Simulation summary

DFT (PBEsol) predicts that Lu2InS (space group R-3m) has a bulk modulus of 81 GPa.
SCAN predicts that rhombohedral Al4InP4As (space group R3m, #160) (-2% [1-100] uniaxial strain) has a theoretical band gap of 1.29 eV.
GFN1-xTB (tight binding) predicts that InAl3P3As (space group Pm) (remark: without LO-TO splitting) has a highest zone-center phonon of 396 cm-1.
r2SCAN meta-GGA gives cubic InPd4Lu (space group F-43m, #216) (fixed LuCu4In cell) a density of states within about 0.2 eV of the Fermi level of 0.467 states/eV per atom.
HSE06+BSE predicts that tetragonal potassium lanthanum fluoride (space group P4/mmm, #123) (fixed RbLaF4 cell) (remark: doubtful) has a binding energy of the lowest direct exciton of 2.379 eV, an energy of the lowest bright exciton of 6.423 eV and a refractive index at 589 nm with excitons of 1.566.
r2SCAN meta-GGA predicts that tetragonal NbTa2VC4 (space group P4/mmm, #123) has a density of states within about 0.2 eV of the Fermi level of 0.428 states/eV per atom.
DFT (PBEsol) predicts that trigonal RuInCsH6 (space group P312, #149) has a static dielectric constant of 13.1.
DFT (PBEsol) predicts that tetragonal Zn2CuMg (space group P4/mmm, #123) has a resistivity times mean free path, ρλ (mean over directions) of 9.860 10⁻¹⁶ Ω m², a resistivity times mean free path, ρλ (in the basal plane) of 9.612 10⁻¹⁶ Ω m², a resistivity times mean free path, ρλ (along c) of 10.39 10⁻¹⁶ Ω m², a Poisson's ratio (Hill average) of 0.316, a longitudinal speed of sound in a polycrystal of 4.490 km/s and a transverse speed of sound in a polycrystal of 2.329 km/s.
r2SCAN+D3(BJ) predicts that triclinic NSe2O (space group P-1, #2) (remark: doubtful: two programs disagree under rVV10) has a lattice constant c of 10.38 Å.
HSE06 hybrid DFT gives L12 Pd3Fe (at p = 7.5 GPa) a lowest optical phonon at the zone centre (negative if imaginary) of 145.6 cm⁻¹.
r2SCAN meta-GGA predicts that Mg3Sn2Te5 (space group C2/m) has a volume of 29.0 Å³/atom.
DFT-LDA predicts that trigonal Sn3TaS4Se4 (space group P3m1, #156) has a density of states within about 0.4 eV of the Fermi level of 0.258 states/eV per atom.